Simulation summary

Ca2Pd6Ga (C2/m), In substituting for Pd (11-fold site), 1 in 24; r²SCAN; lattice parameter a 9.710 Å; b-axis lattice constant 5.690 Å; c lattice constant 6.164 Å; mean dopant–nearest-neighbour distance 2.667 Å; volume change per atom 1.372 %